DFT results

Rb2NaAsBr6 (P21/c) was studied in r2SCAN+rVV10, where its occupation n_4p per Rb atom equals 6.0, its VBM-referenced center of mass of the occupied Rb 4p partial DOS equals -9.28 eV, its occupation n_4s per As atom equals 2.0, its VBM-referenced center of mass of the occupied As 4s partial DOS equals -9.25 eV, its occupation n_4p per As atom equals 2.4 and its occupation n_4p per Br atom equals 5.5.

Within DFT-r2SCAN, YZr2Rh3 (P4/mmm) is found to have a bare conduction-electron plasma energy E_p of 5.29 eV, a minimum unscreened plasma energy over polarizations of 5.07 eV, a lowest-energy plasmon of 11.41 eV, a −ε_1/ε_2 at 633 nm of 0.06, a solar absorptance α_s (opaque) of 44 % and a daylight transmission at 10 nm thickness of 36 %.

Within DFT-r2SCAN, monoclinic scandium aluminum germanide Sc3Al2Ge4 (C2/m, no. 12) (remark: metallic, and in good metals electrons carry most of the heat) is found to have a B/G of 1.50, a longitudinal sound velocity v_L of 5.73 km/s, a transverse wave speed c_T of 3.41 km/s, an average speed of sound of 3.77 km/s, a Debye temperature θ_D of 422 K and a κ_L,min of 0.99 W/m-K.

Within DFT-HSE06, rhombohedral potassium hexachlorocadmate (K4CdCl6) (R-3c, no. 167) is found to have a theoretical smallest valence-to-conduction band separation at the same k-point of 5.66 eV and a theoretical E_gap with SO coupling of 5.52 eV.

Within r2SCAN+U+rVV10, monoclinic Cs2VCl4F2 (C2/m, no. 12) is found to have an average net Bader charge per Cs atom of 0.89 e, an average net Bader charge per V atom of 2.15 e, an average net Bader charge per Cl atom of -0.65 e and an average net Bader charge per F atom of -0.65 e.

monoclinic barium mercury fluoride BaHgF4 (C2/c, no. 15) was studied in DFT-r2SCAN, where its electron effective mass m_e* at 10° from a equals 0.62 m0, its m_e* along b equals 0.68 m0 and its conduction-band effective mass at 10° from the normal to the (001) plane equals 0.76 m0.

Sr2Mg3Rh2 (C2/m) was studied in DFT-r2SCAN, where its incompressibility equals 47 GPa.

Within DFT-r2SCAN, Ra2LaAmO6 (I4/m) is found to have a NN Am–O separation of 2.14 Å, a NN La–O separation of 2.38 Å and a NN Ra–O separation of 2.90 Å.